Calculated properties

| formula | symmetry | functional | result |
|---|---|---|---|
| H3 O7 U1 V1 | P21/c | r²SCAN+rVV10 shifted to the HSE06 gap | refractive index at 589 nm (along b) 2.00; refractive index at 589 nm (nearly perpendicular to the ab plane) 2.02; refractive index at 589 nm (at 5° from a) 2.08 |
| Ce1 Mg1 | P4/mmm | r²SCAN | states at the Fermi level 1.01 per eV per atom |
| Ba1 Sn1 Sr1 | Pnma | r²SCAN | mean Bader charge (Ba) 1.07 e; mean Bader charge (Sr) 1.28 e; mean Bader charge (Sn) -2.35 e |
| N1 S3 Tb3 | Pnma | r²SCAN | bulk over shear modulus 1.96; longitudinal sound speed 4.33 km/s; transverse sound speed 2.39 km/s; mean sound speed 2.66 km/s; Debye temperature 286 K; minimum lattice thermal conductivity 0.66 W/(m K) |
| B3 Co7 Tb2 | P6/mmm | r²SCAN | mean Bader basin volume (Tb) 14.8 Å³; mean Bader basin volume (Co) 11.9 Å³; mean Bader basin volume (B) 8.3 Å³ |
| Br6 Ni1 Rb2 | Fm-3m | r²SCAN+U+rVV10 | volume 29.0 Å³ per atom |
| Co1 Fe5 | P2/m | r²SCAN | magnetisation 2.53 T; spin polarisation at Fermi level -55 % |
| F6 Mn1 Rb2 Sb1 | I4/mmm | r²SCAN+U | distance to the next valence band of its spin 0.28 eV |
| Cs4 O5 Rb2 Zn2 | C2/m | r²SCAN | electron density of states mass 0.40 m_e; effective density of conduction states at 300 K 6.4e+18 per cm³; distance to the next conduction band 1.22 eV; hole mass 14 m_e; hole density of states mass 13 m_e; effective density of valence states at 300 K 1.2e+21 per cm³ |
| Al1 Pd3 Zn3 | R-3m | r²SCAN | bulk modulus 136 GPa |
| Mn6FePt | P4/mmm | r²SCAN | states at the Fermi level per eV per atom of its element (Mn 3d) 0.43; states at the Fermi level per eV per atom of its element (Fe 3d) 0.56; states at the Fermi level per eV per atom of its element (Pt 5d) 0.093 |
| NbWTe4 | Cm | r²SCAN+rVV10 | electrons per atom (filled shells, Te 5p) 4.1; band centre from the Fermi level (filled shells, Te 5p) -3.03 eV |